| Formula | Symmetry | Functional | Result | experiment |
|---|---|---|---|---|
| BiGaO3 | P1, #1 | r²SCAN | calculated least direct gap 3.44 eV | - |
| ClSV | I41md, #109 | HSE | calculated least direct gap 2.03 eV | - |
| AlInTe3 | Cc, #9 | HSE | calculated least direct gap 1.60 eV | - |
| Bi2Fe2O5 | Pnma, #62 | r2SCAN+U+rVV10 | calculated least direct gap 1.95 eV | - |
| beryllium diboride | F-43m, #216 | r²SCAN | calculated least direct gap 1.30 eV | - |
| KScTe2 | R-3m | HSE | calculated least direct gap 2.24 eV | - |
| wurtzite-stannite Ag2S4SiZn | - | r²SCAN | calculated least direct gap 1.85 eV | Ag2S4SiZn (Pc): optical gap 3.28 eV |
| BiIn3Te6 | R3m, #160 | r2SCAN+rVV10 | calculated least direct gap 1.10 eV | - |
| NaO6ReSi | P21, #4 | r²SCAN | calculated least direct gap 3.29 eV | - |
| K7P3 | R-3m, #166 | HSE | calculated least direct gap 0.53 eV | - |
| InO6RuZn2 | R3, #146 | HSE | calculated least direct gap 2.45 eV | - |
| Sb4Se3Te3 | Cm, #8 | HSE | calculated least direct gap 0.31 eV; calculated band gap with spin-orbit coupling 0.00 eV | Sb2Se1.5Te1.5 (alloy): optical gap 0.09 eV (optical properties) |
| Cu3AsO4 | I-42m | HSE | calculated least direct gap 0.55 eV | - |
| As2Cu11O16 | P-1, #2 | HSE | calculated least direct gap 2.22 eV | - |
| VO2F | Cc | HSE | calculated least direct gap 2.86 eV | - |
| β-NaFeO2-type cadmium germanium nitride | - | HSE | calculated least direct gap 2.30 eV; density 6.77 g/cm³; energy above competing phases 59 meV/atom | - |